* TaSn3S8 (P-3m1, no. 164), neutral tin vacancy (VSn) (site 2 of 2), 36-atom cell: r²SCAN density of states within about 0.4 eV of the Fermi energy 0.488 states/eV per atom
* W2GeSi3 (P21/m): r²SCAN+SOC heat of formation -0.16 eV/atom
* (001)-oriented Pt2Ni surface (I41/amd, no. 141), 11.4 Å film: vdW-DF-C09 (remark: doubtful: it includes the strain energy of another functional's geometry) surface energy per unit area 2.90 J/m²
* Mg2LaPt (Cmcm), (010) surface, 10.3 Å film: r²SCAN+SOC (remark: doubtful: it includes the strain energy of another functional's geometry) surface energy per unit area 0.91 J/m²